Co2La2Ni (C2/m)
functional: r2SCAN meta-GGA
shortest Co–Co bond length: 2.33 Å
distance between the nearest cobalt and nickel atoms: 2.46 Å
distance between the nearest lanthanum and nickel atoms: 2.88 Å

Ag3Bi2K2Rb (R-3m)
functional: r²SCAN+rVV10
distance between the nearest silver and bismuth atoms: 2.80 Å
distance between the nearest potassium and bismuth atoms: 3.57 Å
distance between the nearest rubidium and bismuth atoms: 3.94 Å

IrScZn2 (I4/mmm)
functional: r2SCAN meta-GGA
distance between the nearest scandium and iridium atoms: 2.77 Å
shortest Zn–Zn bond length: 2.77 Å

Cl12MnRb4Sb (P4/mmm)
functional: r²SCAN+U+rVV10
distance between the nearest manganese and chlorine atoms: 2.30 Å
distance between the nearest antimony and chlorine atoms: 2.38 Å
distance between the nearest rubidium and chlorine atoms: 3.31 Å

La3OSn (P-1)
functional: r²SCAN+rVV10
distance between the nearest lanthanum and oxygen atoms: 2.29 Å
distance between the nearest lanthanum and tin atoms: 3.29 Å

AgO8OsP2 (C2/m)
functional: r2SCAN meta-GGA
distance between the nearest phosphorus and oxygen atoms: 1.48 Å
distance between the nearest osmium and oxygen atoms: 1.93 Å
distance between the nearest silver and oxygen atoms: 2.17 Å

Cd2Cl7CsK2 (I4/mmm)
functional: r²SCAN+rVV10
distance between the nearest cadmium and chlorine atoms: 2.54 Å
distance between the nearest potassium and chlorine atoms: 3.03 Å
distance between the nearest cesium and chlorine atoms: 3.66 Å

TaPt3Al2 (P4/mmm)
functional: r2SCAN meta-GGA
distance between the nearest platinum and aluminum atoms: 2.65 Å
shortest Ta–Ta bond length: 2.84 Å

F7Rb3Y (Cm)
functional: r2SCAN meta-GGA
shortest F–F bond length: 1.94 Å
distance between the nearest yttrium and fluorine atoms: 2.16 Å
distance between the nearest rubidium and fluorine atoms: 2.74 Å

PtRhW2 (Cmmm)
functional: r2SCAN meta-GGA
distance between the nearest rhodium and platinum atoms: 2.72 Å
shortest W–W bond length: 2.72 Å

Rb3Ba2NpSe6 (C2/m)
functional: r²SCAN+rVV10
distance between the nearest neptunium and selenium atoms: 2.78 Å
distance between the nearest barium and selenium atoms: 3.24 Å
distance between the nearest rubidium and selenium atoms: 3.38 Å

Ac3Al2CrO9 (P-3m1)
functional: r²SCAN+U
distance between the nearest aluminum and oxygen atoms: 1.92 Å
distance between the nearest chromium and oxygen atoms: 1.99 Å
distance between the nearest actinium and oxygen atoms: 2.74 Å